monoclinic P21/c ZrO2 co-doped with Ga (12.5%) and Nb (12.5%) on the cation sublattice (fully relaxed Zr24Ga4Nb4O64 supercell, one special quasi-random structure) was studied in r2SCAN+rVV10, where its tr(ε^S)/3 (static, relative) equals 21.7, its lowest principal static κ at fixed strain equals 17.7, its intermediate principal static dielectric constant at constant strain equals 22.4 and its largest principal static relative permittivity ε^S equals 24.9. t-phase Hf0.5Zr0.5O2 (space group P42/nmc) with 6.25 cation% Ge (εxx = εyy = +2% referred to the polar phase's (111) plane, this phase's own lowest-energy orientation, one SQS realization, Hf15Zr15Ge2O64) was studied in LDA (remark: the same calculation in r2SCAN+rVV10 missed its lab check; the tetragonal cell is distorted, and is tetragonal only on average), where its tr(ε^S)/3 (static, relative) equals 31.3, its static ε^S33 in the film frame, fourfold axis at ~55° to the film normal equals 27.1, its lowest principal static κ at fixed strain equals 20.3, its intermediate principal static dielectric constant at constant strain equals 31.6 and its largest principal static relative permittivity ε^S equals 42.0. Within PBEsol, rutile TiO2 with 1 Be for Ti and 1 interstitial Be in 16 formula units (lowest arrangement found, stress-free, space group C2/m, the ideal rutile cell's axes a ≤ b, single domain at 0 K and fixed strain) (remark: the same calculation in r2SCAN+rVV10 missed its lab check; the rutile cell is partly reconstructed; the rutile cell can't hold a distortion that may lower it; undoped rutile TiO2 comes out much too soft) is found to have an avg. static dielectric constant κ of 212, a static relative permittivity along the a axis of 88.5, a b-axis static k value of 181 and a static εr along c of 366. ZrO2:La (6.25 cat%) in the monoclinic P21/c phase with compensating V_O on 1.56% of sites (εxx = εyy = 0% referred to the polar phase's (111) plane, this phase's own lowest-energy orientation, one SQS realization, Zr30La2O63) was studied in PBEsol (remark: not checked against measurements), where its tr(ε^S)/3 (static, relative) equals 23.1, its clamped static out-of-plane κ for a long axis about 55° and a 2-fold axis about 55° to the film normal, the normal lying in the obtuse angle equals 24.8, its mean electronic dielectric constant equals 5.50, its lowest principal static κ at fixed strain equals 21.2, its intermediate principal static dielectric constant at constant strain equals 22.8 and its largest principal static relative permittivity ε^S equals 25.4. Within PBEsol, tetragonal (P42/nmc) ZrO2 with Al on 6.25% of the cation sites and compensating vacancies on 1.56% of the O sites (clamped to the polar phase's (001) plane at -3% biaxial strain, in its own lowest orientation, one quasi-random Zr30Al2O63 cell) (remark: the same calculation in r2SCAN+rVV10 missed its lab check) is found to have a tr(ε^S)/3 (static, relative) of 37.8, a total (electronic + ionic) out-of-plane dielectric constant at fixed strain, with the fourfold axis normal to the film of 19.8, a lowest principal static κ at fixed strain of 19.8, an intermediate principal static dielectric constant at constant strain of 39.9 and a largest principal static relative permittivity ε^S of 53.6. (Y, Ta) co-doped anatase TiO2 (1 Y_Ti + 1 Ta_Ti in 8 f.u.) (space group P1, lowest-energy configuration sampled, fully relaxed at zero pressure, a ≤ b in the parent anatase frame, single domain, strain held fixed, 0 K) was studied in r2SCAN+rVV10 with PBEsol's Born charges and ε∞ (remark: this method missed its lab check; the cell is polar, so this may be a frozen ferroelectric's response), where its avg. static dielectric constant κ equals 44.5, its static relative permittivity along the a axis equals 53.0, its b-axis static k value equals 57.5 and its static εr along c equals 22.9. Within HSE06, tetragonal (P42/nmc) HfO2:Er with Er at a cation-site fraction of 18.8% and compensating V_O at an O-site fraction of 4.69% (fully relaxed Hf26Er6O61 supercell, one special quasi-random structure) (remark: the same calculation in r2SCAN+rVV10 missed its lab check; the tetragonal cell is distorted, and is tetragonal only on average; the cell is held, and may deform if free; nearer to cubic than to tetragonal) is found to have a tr(ε^S)/3 (static, relative) of 28.5, a lowest principal static κ at fixed strain of 24.7, an intermediate principal static dielectric constant at constant strain of 25.8 and a largest principal static relative permittivity ε^S of 35.1. ZrO2 in the polar orthorhombic Pca2_1 structure with Al replacing 6.25% and Ga replacing 6.25% of the cations, charge-balanced by vacancies on 3.12% of the O sites (fully relaxed Zr28Al2Ga2O62 supercell, one special quasi-random structure) was studied in r2SCAN (remark: the polar phase is strongly distorted), where its tr(ε^S)/3 (static, relative) equals 27.7, its static relative permittivity εr along the long axis a at constant strain equals 20.8, its strain-clamped static dielectric constant εbb equals 28.9 and its static k value along the polar c axis at fixed strain equals 33.5.